First-principles data

crystal	case	method	isotropic ¹⁴N hyperfine coupling a [MHz]	axial ¹⁴N hyperfine coupling b (A∥ = a + 2b) [MHz]	quadrupole coupling eQVzz/h of ¹⁴N [MHz]	net spin on the atom (in its Voronoi cell) [electrons]
w-aluminium nitride	oxygen-hafnium pair (O_N–Hf_Al), charge +1, spin 1/2, about C1 symmetry, nucleus: N with 4 Al at 1.88 to 1.89 Å, 3.55 Å from the atom with the most spin	PBEsol on HSE06 geometries	30.6	2.23	0.20	0.060